Simulation summary

1. Cd2HgS2Te [I-4m2, #119], (100) slab, 6.5 Å thick: PBEsol calculated band gap 0.9 eV
2. KHg2AlS4 [I222, #23], neutral potassium vacancy, relative to the pure elements, supercell of 32 atoms: PBEsol formation energy E_f 4.1 eV
3. RuIr4 [I4/m, #87], (110) slab, 8.5 Å thick: PBEsol E_vac − E_F 5.2 eV
4. Sc3Au3Zn2Sn [Amm2, #38]: PBEsol formation energy from the elements -0.7 eV per atom
5. WCr2, thin film exposing the (10-10) face, ca. 8 Å thick: r2SCAN calculated band gap 0.0 eV
6. InAl8 [I4/mmm, #139]: MS1 N(E) within ~0.2 eV of E_F 0.422 states/eV per atom
7. Cu2SiTe3 [Imm2, #44], (100) slab, 6.3 Å thick: r2SCAN average nearest-neighbor distance ⟨d_NN⟩ 2.496 angstrom, z_max − z_min of the slab's atomic positions 4.685 angstrom, smallest interatomic separation 2.324 angstrom
8. CaMnFeGe2 [I-4m2], (100) surface, 7.7 Å film: LDA (remark: doubtful: it includes the strain energy of another functional's geometry) specific surface energy 1.7 J/m²
9. Mg2La3In [P4/mmm, #123], (110) slab, 13.8 Å thick: r2SCAN+SOC N(E) within ~0.2 eV of E_F 0.965 states/eV per atom
10. hafnium disulfide (HfS2) [R-3m, #166], nanosheet, number of layers: 1: rVV10 directional harmonic mean hole mass ⟨1/m_h*⟩⁻¹ 0.261 m_0
11. LiMgBN2 [I-4m2, #119], (100) slab, 15.1 Å thick: PBEsol CBM depth below vacuum 2.3 eV
12. SrAg2SeTe [P3m1]: PBEsol C11 78.51 GPa, C12 40.74 GPa, C13 36.83 GPa, C33 76.28 GPa, C44 -2.80 GPa
13. AgZn7Ga4 [P-3m1, #164]: r2SCAN unit-cell parameter a 2.835 angstrom, c lattice constant 26.88 angstrom
14. Ni2MnGa [I4/mmm, #139], (100) slab, 5.6 Å thick: PBEsol magnetization M 1.1 μB per atom
15. Ta2W3C5 [P-6m2], Nb substituting for Ta, 25% Nb: LDA (VWN) N(E) within ~0.4 eV of E_F 0.424 states/eV per atom
16. ordered PbSe0.5Te0.5 [Pmn21, #31], (010) slab, 12.6 Å thick: r2SCAN (remark: doubtful: the cell's symmetry or starting geometry may have kept it from a lower structure) CBM depth below vacuum 3.7 eV